Formula & Space group & Method & Result \\
\hline
hexagonal Mo$_{4}$C$_{3}$ & P$\bar{6}$m2, no. 187 & r²SCAN & mass per unit volume 8.62 g cm⁻³; E$_{hull}$ (compound itself excluded from the hull) 301 meV/atom; cohesive energy (E$_{coh}$) 6.33 eV/atom; Fermi-level density of states 0.54 per eV per atom \\
K6(B3O6)(N3)3 & R32 & r²SCAN & mass per unit volume 1.93 g cm⁻³; E$_{hull}$ (compound itself excluded from the hull) 91 meV/atom; cohesive energy (E$_{coh}$) 4.75 eV/atom \\
Ba2SrSi6 & P-3m1 & GGA-PBE & mass per unit volume 3.95 g cm⁻³; E$_{hull}$ (compound itself excluded from the hull) 11 meV/atom; cohesive energy (E$_{coh}$) 4.00 eV/atom; Fermi-level density of states 0.29 per eV per atom \\
Y2Pt2Tl & P4/mbm & r²SCAN & mass per unit volume 11.54 g cm⁻³; E$_{hull}$ (compound itself excluded from the hull) -7 meV/atom; cohesive energy (E$_{coh}$) 5.42 eV/atom; Fermi-level density of states 0.54 per eV per atom \\